bare, unpassivated (100) TiN, surface Ti atom (bonded to H and 5 N; 0.1 Å below the adsorbate-free surface's top heavy atom; one of 2 alike) beside intact adsorbed Si2H6, areal coverage of 0.86 per square nanometer by r2SCAN ΔSCF on r2SCAN+rVV10 geometries (remark: its lab check passed, but had no case like this) => EB(Ti 2p3/2) − EB(substrate Ti 2p3/2) 0.08 eV, initial-state component of the Ti 2p3/2 binding energy shift with respect to the substrate line 0.15 eV, final-state contribution to the Ti 2p3/2 core-level shift relative to the substrate peak -0.07 eV
clean C54 TiSi₂(001) surface, surface Ti atom (bonded to H and 8 Si, and to C and Ga of the adsorbate; 0.1 Å above the adsorbate-free surface's top heavy atom) beside intact adsorbed GaEt3, areal coverage of 0.64 per square nanometer by RPBE ΔSCF on r2SCAN+rVV10 geometries (remark: its lab check passed, but had no case like this; the thin slab distorts; the surface is metastable, as it has a lower form; at best metastable, as a reacted form is lower) => EB(Ti 2p3/2) − EB(substrate Ti 2p3/2) 0.66 eV